Computed values

DFT-LDA run on NaInO2 [R-3m], +2.4% biaxial strain in the (0001) plane finished: strain energy = 11.90 meV per atom, ⟨σ_∥⟩ (tension positive) = 6.368 GPa